HSE12 run on ordered MoSe₀.₅Te₁.₅, two-dimensional crystal finished: electronic density of states near the Fermi level (within about 0.4 eV) = 0.183 states/eV per atom
HSE run on Au₂ZnSiSe₄ (space group Pmn2₁) finished: crystallographic density Dx = 6.604 g cm⁻³, mean NN distance = 2.356 Å, unit-cell edge length a = 7.804 Å, cell parameter along the b axis = 7.699 Å, cell parameter along the c axis = 6.723 Å, average distance between Zn and its 6 nearest neighbours = 2.677 Å
GGA-PBEsol run on Sr₂MgAg₄Ga₃ (space group P4̄m2), neutral magnesium-on-silver antisite (site 1 of 3), relative to the pure elements, supercell of 30 atoms finished: formation enthalpy = 0.07 eV
LDA run on SrNbNO₂ (space group I4cm) (remark: doubtful: it includes the strain energy of another functional's geometry) finished: heat of formation = -2.66 eV/atom
MACE-MPA-0 (machine-learned potential) run on ordered Hf₅Mo₀.₅W₀.₅Cu₂ (space group Cmmm) (remark: doubtful: it relaxed to a cell whose proportions differ from the given one's by over 8%) finished: volume per atom = 18.7 Å³/atom
HSE run on V6RhCu (space group Pm-3), Fe substituting for Rh, 1 in 4 finished: energy of substitution = 2.29 eV
HISS run on C38-type MnAlGe, copper on the manganese site, substituted fraction x = 1/8 finished: electronic density of states near the Fermi level (within about 0.4 eV) = 0.254 states/eV per atom, spin polarisation of the electronic states near the Fermi level = -8.41 %, net spin magnetization integrated over the cell = 26.88 Bohr magnetons, largest local magnetic moment (spin contribution) = 4.144 Bohr magnetons
r²SCAN run on BaPbTi₂O₆ (space group Amm2), neutral oxygen vacancy (site 2 of 4), periodic cell with 30 atoms finished: mean radial displacement of the defect's first coordination shell (positive outward) = 0.138 Å, greatest distance moved by any host atom = 0.240 Å
GGA-PBEsol run on Cs₂PuO₂Cl₄ (space group C2/m), nitrogen on the oxygen site, N doping level: 12.5% finished: net spin magnetization integrated over the cell = 7 Bohr magnetons, largest local magnetic moment (spin contribution) = 1.636 Bohr magnetons
r2SCAN+D3(BJ) run on CsNa₂As (space group Pmmn), neutral sodium vacancy, periodic cell with 32 atoms finished: calculated widest DOS gap near the Fermi level EF = 0.723 eV, calculated gap between the highest occupied and lowest unoccupied levels = 0.000 eV
GGA-PBEsol run on Sr₂Pt₂Pd₂P₃ (space group I4̄m2) finished: electronic density of states near the Fermi level (within about 0.2 eV) = 0.411 states/eV per atom
GGA-PBEsol run on zinc-blende CdTe (space group F4̄3m), tungsten on the cadmium site, substituted fraction x = 1/16 finished: calculated gap between the highest occupied and lowest unoccupied levels = 0.000 eV
PBEsol+D3(BJ) run on HgZnS2, (11-20) film, about 8 Å thick (on the ordered crystal's own axes), with Se for the outermost S finished: CBM depth below vacuum = 4.32 eV
r²SCAN run on In₅Al₂Sb₇ (space group P1), neutral indium vacancy (site 3 of 5), periodic cell with 42 atoms finished: net spin magnetization integrated over the cell = 0.968 Bohr magnetons, largest local magnetic moment (spin contribution) = 0.289 Bohr magnetons
LDA run on K₂NbCl₆ (space group P3̄m1), (0001) face, 11.3 Å thick film (remark: doubtful: it includes the strain energy of another functional's geometry) finished: surface energy γ = 0.09 J m-2
r2SCAN+SOC run on Ca₃Pt₄Si₂ (space group C2/m), neutral platinum vacancy (9-fold site), relative to the pure elements, supercell of 27 atoms (remark: doubtful: it includes the strain energy of another functional's geometry) finished: formation enthalpy = 1.76 eV
r²SCAN run on Zr₃CoRuSn₃ (space group P6̄2c) finished: heat of formation = -0.46 eV/atom
HSE run on NbWMo₂ (space group Immm), (010) face, 9.0 Å thick film finished: calculated band gap = 0.00 eV
HSE run on PbSe₂ (space group I4/mcm), hafnium on the lead site, substituted fraction x = 1/8 (remark: doubtful) finished: energy of substitution = -0.91 eV
rVV10 run on PtN2O2 (space group R-3m), Co substituting for Pt, 1 in 7 (remark: doubtful: the cell isn't fully relaxed) finished: energy of substitution = -1.01 eV
HISS+SOC run on ordered AlP₀.₄As₀.₆ (space group C2), (100) face, 17.7 Å thick film finished: calculated band gap = 1.07 eV
GGA-PBEsol run on CaScB₄ (space group P6/mmm), (112̄0) face, 9.5 Å thick film finished: WF = 3.15 eV
HSE run on ordered Ba₂.₅Sr₀.₅Zn₃Ga (space group P1), well-separated dopants finished: electronic density of states near the Fermi level (within about 0.4 eV) = 0.688 states/eV per atom
PET-OMat-S (machine-learned potential) run on MgAg₂GeS₄ (space group I4̄) finished: K0 = 55 GPa